{"formula": "orthorhombic NaCdAs", "sg": "#62", "xc": "derived from the RPA on a second structure type (on r2SCAN's orbitals)", "absolute RPA energy difference from the half-Heusler structure [meV atom⁻¹]": 45}